Simulation summary

[r2SCAN+rVV10] rutile TiO₂ supercell (8 formula units) with 1 Nd substituting for Ti and 1 F for O, most stable configuration found, cell and ions fully relaxed, P1 symmetry, ideal rutile axes (a ≤ b) (remark: this method missed its lab check; the rutile cell is partly reconstructed; the cell is polar, so this may be a frozen ferroelectric's response; undoped rutile TiO2 comes out much too soft): soft-mode wavenumber along a = 222 cm^-1, b-axis soft-mode frequency = 222 cm^-1, soft phonon frequency for polarization along c = 113 cm^-1, fractional soft-mode contribution to ε_ion along a = 0.34, proportion of the ionic dielectric response along b arising from the soft phonon = 0.36, soft-mode fraction of the ionic dielectric tensor component ε_ion,cc = 0.18